Within r2SCAN+rVV10, As-doped wurtzite AlN (4.17% anion substitution) (stress-free, Al48N46As2 cell) is found to have a static permittivity perpendicular to c (at fixed strain) of 8.19 and a static permittivity along c (at fixed strain) of 9.93.